DFT results

| formula | symmetry | case | theory | result |
|---|---|---|---|---|
| In$_5$Pu | Cmmm, #65 | - | r²SCAN | shear modulus μ 17 GPa; Young's modulus 46 GPa |
| Ga$_3$Nb$_2$Ti$_3$ | P6$_3$/mcm, #193 | (21$\bar{3}$1) slab | r²SCAN | E$_{surf}$ 2.21 J/m2 |